{"compound": "junction between InxGa1−xAs (x = 0.25) and InxAl1−xAs (x = 0.6875), pseudomorphic on InP(001)", "method": "HSE06 with spin–orbit coupling", "conduction-band offset (In0.6875Al0.3125As minus In0.25Ga0.75As) [eV]": 0.205, "valence-band offset (In0.25Ga0.75As minus In0.6875Al0.3125As) [eV]": 0.190, "calculated energy gap of In0.25Ga0.75As [eV]": 0.609, "calculated energy gap of In0.6875Al0.3125As [eV]": 1.003}